DFT results

According to r²SCAN, WC (P$\bar{6}$m2) (WC prototype, relaxed (0001)[1$\bar{1}$00] shear at fixed hydrostatic pressure P = 4 GPa, stress and strain referenced to the unsheared crystal at P) has a Cauchy shear stress τ under 15.7% shear deformation of 37.9 GPa, a Cauchy shear stress τ under 17.5% shear deformation of 37.1 GPa and a Cauchy shear stress τ under 21% shear deformation of 33.6 GPa.
At the r²SCAN level, Ru (Fm-3m) (in shear on (110) along [1-10], other stresses relaxed) (remark: past the first instability in r2SCAN) shows a Cauchy shear stress τ under 29.8% shear deformation of 27.7 GPa and a Cauchy shear stress τ under 31.5% shear deformation of 24.3 GPa.
At the GGA-PBEsol level, GaSb (F-43m) (in shear on (001) along [110], other stresses relaxed) shows a Cauchy shear stress τ under 21% shear deformation of 6.26 GPa, a Cauchy shear stress τ under 24.5% shear deformation of 6.56 GPa and a Cauchy shear stress τ under 28% shear deformation of 6.35 GPa.
According to GGA-PBEsol, Co (P6$_3$/mmc) ((0001)[1$\bar{1}$00] shear at a constant hydrostatic pressure of 4 GPa, other stress components relaxed, stress and strain relative to the hydrostatic state) has a Cauchy shear stress τ under 14% shear deformation of 4.43 GPa.
At the GGA-PBEsol level, Rh$_2$Si (Pnma) (Co$_2$Si-type, b < a < c, (010)[001] shear, all other stress components relaxed) shows a Cauchy shear stress τ under 1.4% shear deformation of 1.46 GPa, a Cauchy shear stress τ under 3.5% shear deformation of 3.61 GPa, a Cauchy shear stress τ under 7% shear deformation of 6.85 GPa, a Cauchy shear stress τ under 10.5% shear deformation of 9.36 GPa, a Cauchy shear stress τ under 12.2% shear deformation of 10.3 GPa and a Cauchy shear stress τ under 14% shear deformation of 10.9 GPa.
At the RPBE level, Nb (Im$\bar{3}$m) (fully relaxed (110)[1$\bar{1}$0] shear deformation) shows a Cauchy shear stress τ under 1.4% shear deformation of 0.78 GPa and a Cauchy shear stress τ under 3.5% shear deformation of 1.85 GPa.
At the r²SCAN level, Fe (Im$\bar{3}$m) (fully relaxed (112)[11$\bar{1}$] shear deformation) (remark: functionals differ widely for this metal) shows a Cauchy shear stress τ under 1.4% shear deformation of 0.69 GPa, a Cauchy shear stress τ under 3.5% shear deformation of 1.61 GPa, a Cauchy shear stress τ under 7% shear deformation of 2.55 GPa, a Cauchy shear stress τ under 10.5% shear deformation of 4.81 GPa, a Cauchy shear stress τ under 14% shear deformation of 7.29 GPa and a Cauchy shear stress τ under 17.5% shear deformation of 9.57 GPa.
According to RPBE, an ordered alloy with In on 1 of 16 Ge sites in Ge (Fd$\bar{3}$m) (F$\bar{4}$3m Ge$_{15}$In cell, zero net charge, (111)[11$\bar{2}$] shear deformation with all other strains free to relax) has a Cauchy shear stress τ under 1.4% shear deformation of 0.34 GPa, a Cauchy shear stress τ under 3.5% shear deformation of 0.88 GPa, a Cauchy shear stress τ under 7% shear deformation of 1.71 GPa, a Cauchy shear stress τ under 10.5% shear deformation of 2.51 GPa, a Cauchy shear stress τ under 14% shear deformation of 3.17 GPa and a Cauchy shear stress τ under 17.5% shear deformation of 3.72 GPa.
According to GGA-PBEsol, CuAl$_2$ (I4/mcm) (C16 phase, pure shear stress on the (110) plane in the [1$\bar{1}$1] direction) has a Cauchy shear stress τ under 1.4% shear deformation of 0.74 GPa, a Cauchy shear stress τ under 3.5% shear deformation of 1.71 GPa, a Cauchy shear stress τ under 7% shear deformation of 3.25 GPa, a Cauchy shear stress τ under 10.5% shear deformation of 4.32 GPa, a Cauchy shear stress τ under 14% shear deformation of 5.77 GPa and a Cauchy shear stress τ under 17.5% shear deformation of 6.78 GPa.
At the RPBE level, Si$_3$N$_4$ (P31c) (α-Si$_3$N$_4$-type, shear system (11$\bar{2}$0)[0001], remaining stresses relaxed to zero) (remark: the indices depend on the axes' setting, which may be turned 180° about c from the usual one) shows a Cauchy shear stress τ under 21% shear deformation of 24.1 GPa, a Cauchy shear stress τ under 24.5% shear deformation of 27.0 GPa, a Cauchy shear stress τ under 28% shear deformation of 28.8 GPa, a Cauchy shear stress τ under 29.8% shear deformation of 28.5 GPa and a Cauchy shear stress τ under 31.5% shear deformation of 16.8 GPa.
At the r²SCAN level, TiAl (P4/mmm) (L10 structure, in shear on (110) along [1-10], other stresses relaxed) (remark: run without spin, though a magnetic state lies lower at the highest stress) shows a Cauchy shear stress τ under 1.4% shear deformation of 0.70 GPa, a Cauchy shear stress τ under 3.5% shear deformation of 1.65 GPa, a Cauchy shear stress τ under 7% shear deformation of 3.04 GPa, a Cauchy shear stress τ under 10.5% shear deformation of 4.49 GPa, a Cauchy shear stress τ under 14% shear deformation of 5.89 GPa and a Cauchy shear stress τ under 17.5% shear deformation of 6.99 GPa.
According to GGA-PBEsol, InP (P6$_3$mc) (WZ, (0001)[2$\bar{1}$$\bar{1}$0] shear loading, other σ$_{ij}$ = 0) has a Cauchy shear stress τ under 1.4% shear deformation of 0.37 GPa, a Cauchy shear stress τ under 3.5% shear deformation of 0.92 GPa, a Cauchy shear stress τ under 7% shear deformation of 1.81 GPa, a Cauchy shear stress τ under 10.5% shear deformation of 2.64 GPa, a Cauchy shear stress τ under 14% shear deformation of 3.38 GPa and a Cauchy shear stress τ under 17.5% shear deformation of 4.01 GPa.
According to r²SCAN, NiGe (Pnma) (MnP-type structure, axes b < a < c, in shear on (010) along [001], other stresses relaxed) has a Cauchy shear stress τ under 10.5% shear deformation of 4.91 GPa.
According to r²SCAN, NaCl (Fm$\bar{3}$m) (fully relaxed (110)[1$\bar{1}$0] shear deformation) has a Cauchy shear stress τ under 1.4% shear deformation of 0.33 GPa, a Cauchy shear stress τ under 3.5% shear deformation of 0.83 GPa, a Cauchy shear stress τ under 7% shear deformation of 1.62 GPa, a Cauchy shear stress τ under 10.5% shear deformation of 2.21 GPa and a Cauchy shear stress τ under 14% shear deformation of 2.66 GPa.
At the RPBE level, BeTe (F$\bar{4}$3m) (fully relaxed (111)[$\bar{1}$$\bar{1}$2] shear deformation) shows a Cauchy shear stress τ under 1.4% shear deformation of 0.48 GPa, a Cauchy shear stress τ under 3.5% shear deformation of 1.23 GPa, a Cauchy shear stress τ under 7% shear deformation of 2.55 GPa, a Cauchy shear stress τ under 10.5% shear deformation of 3.92 GPa, a Cauchy shear stress τ under 14% shear deformation of 5.32 GPa and a Cauchy shear stress τ under 17.5% shear deformation of 6.68 GPa.
At the GGA-PBEsol level, TiO2 (P42/mnm) (rutile-type structure, in shear on (001) along [010], other stresses relaxed) shows a Cauchy shear stress τ under 1.4% shear deformation of 1.67 GPa.
According to RPBE, In (I4/mmm) (body-centered tetragonal, relaxed shear in the (011)[100] system) (remark: in r2SCAN the structure is unstable, or nearly so, even before it's strained; so low a stress is rough, and there may be a later peak) has a Cauchy shear stress τ under 1.4% shear deformation of 0.02 GPa, a Cauchy shear stress τ under 3.5% shear deformation of 0.03 GPa, a Cauchy shear stress τ under 7% shear deformation of 0.11 GPa, a Cauchy shear stress τ under 10.5% shear deformation of 0.24 GPa, a Cauchy shear stress τ under 14% shear deformation of 0.37 GPa and a Cauchy shear stress τ under 17.5% shear deformation of 0.44 GPa.
According to r²SCAN, BeO (P6$_3$mc) (WZ, (10$\bar{1}$0)[$\bar{1}$2$\bar{1}$0] shear loading, other σ$_{ij}$ = 0) has a Cauchy shear stress τ under 21% shear deformation of 26.4 GPa, a Cauchy shear stress τ under 24.5% shear deformation of 28.1 GPa, a Cauchy shear stress τ under 28% shear deformation of 29.0 GPa, a Cauchy shear stress τ under 31.5% shear deformation of 29.1 GPa and a Cauchy shear stress τ under 35% shear deformation of 28.3 GPa.
At the r²SCAN level, Si (P63/mmc) (hexagonal-diamond structure, in shear on (0001) along [2-1-10], other stresses relaxed) shows a Cauchy shear stress τ under 1.4% shear deformation of 0.76 GPa, a Cauchy shear stress τ under 3.5% shear deformation of 1.89 GPa, a Cauchy shear stress τ under 7% shear deformation of 3.76 GPa, a Cauchy shear stress τ under 10.5% shear deformation of 5.57 GPa, a Cauchy shear stress τ under 14% shear deformation of 7.26 GPa and a Cauchy shear stress τ under 17.5% shear deformation of 8.71 GPa.
According to GGA-PBEsol, IrAl$_3$ (P6$_3$/mmc) (Na$_3$As structure, sheared on the (01$\bar{1}$0) plane in the [2$\bar{1}$$\bar{1}$0] direction, all other stresses zero) has a Cauchy shear stress τ under 19.2% shear deformation of 8.39 GPa and a Cauchy shear stress τ under 19.7% shear deformation of 8.40 GPa.
According to GGA-PBEsol, Ni$_2$Al$_3$ (P$\bar{3}$m1) (D5₁₃ structure, (11$\bar{2}$0)[0001] shear, all other stress components relaxed) (remark: the indices depend on the axes' setting, which may be turned 180° about c from the usual one) has a Cauchy shear stress τ under 1.4% shear deformation of 1.35 GPa, a Cauchy shear stress τ under 3.5% shear deformation of 3.32 GPa, a Cauchy shear stress τ under 7% shear deformation of 6.40 GPa, a Cauchy shear stress τ under 10.5% shear deformation of 9.18 GPa, a Cauchy shear stress τ under 14% shear deformation of 11.4 GPa and a Cauchy shear stress τ under 17.5% shear deformation of 13.0 GPa.
At the GGA-PBEsol level, ZnTe (F$\bar{4}$3m) (fully relaxed (111)[$\bar{1}$$\bar{1}$2] shear deformation) shows a Cauchy shear stress τ under 21% shear deformation of 4.74 GPa, a Cauchy shear stress τ under 24.5% shear deformation of 5.46 GPa, a Cauchy shear stress τ under 28% shear deformation of 6.01 GPa, a Cauchy shear stress τ under 31.5% shear deformation of 6.33 GPa, a Cauchy shear stress τ under 35% shear deformation of 6.39 GPa and a Cauchy shear stress τ under 36.8% shear deformation of 6.28 GPa.
According to GGA-PBEsol, InN (P6$_3$mc) (WZ, (10$\bar{1}$0)[$\bar{1}$2$\bar{1}$0] shear loading, other σ$_{ij}$ = 0) has a Cauchy shear stress τ under 21% shear deformation of 8.55 GPa, a Cauchy shear stress τ under 24.5% shear deformation of 8.75 GPa, a Cauchy shear stress τ under 26.2% shear deformation of 8.64 GPa and a Cauchy shear stress τ under 28% shear deformation of 8.28 GPa.
According to GGA-PBEsol, CoSi2 (Fm-3m) (fluorite-type structure, in shear on (110) along [1-10], other stresses relaxed) (remark: past the first instability in r2SCAN) has a Cauchy shear stress τ under 21% shear deformation of 11.5 GPa, a Cauchy shear stress τ under 24.5% shear deformation of 13.6 GPa, a Cauchy shear stress τ under 28% shear deformation of 15.8 GPa, a Cauchy shear stress τ under 31.5% shear deformation of 18.6 GPa, a Cauchy shear stress τ under 35% shear deformation of 21.4 GPa and a Cauchy shear stress τ under 38.5% shear deformation of 24.1 GPa.